formula & space group & case & theory & remark & fraction of the ballistic conductance carried by surface states (more than 75% of their weight within 5 Å of the surface) [%] \\
\hline
TaP & No. 109 & freestanding (112) thin film (t = 3.04 nm), 28 atomic layers thick, different top and bottom surfaces, topmost layer Ta, current flow along [1-10] at 300 K, from projections on atom-centered spheres & DFT (r2SCAN) & magnetic here, unlike the bulk, perhaps spuriously; functionals differ widely on its moments & 55 \\
Cu & Fm-3m & free-standing 3.1 nm thick (111) film, 15 atomic layers, with 9 O atoms/nm² adsorbed in an ordered layer on the top face, 300 K, current along [10-1], by projection on atomic spheres & DFT (r2SCAN) & magnetic here, unlike the bulk, perhaps spuriously; functionals differ widely on its moments & 1 \\